First-principles data

Compound & Symmetry & Functional & Real part of the dielectric function at 633 nm & ε2 at 633 nm \\
\hline
SrPd₂Ag₄ & I4/mmm & r2SCAN & -8.8 & 13 \\
AcNiZn & P6̄m2 & r2SCAN & -11 & 21 \\
Zr₅In₃S & P6₃/mcm & r2SCAN & 1.6 & 19 \\
FeRhIrAl & F-43m & r2SCAN & 15 & 26 \\
Zr₉Re₄B & P6₃/mmc & r2SCAN & 7.8 & 27 \\
HfPd9In2 & P4/mmm & r2SCAN & 7.0 & 31 \\
Ba₂Au₂BiSb & P6̄m2 & r2SCAN+rVV10 & 12 & 25 \\
MgZr & P3̄m1 & r2SCAN & -11 & 23 \\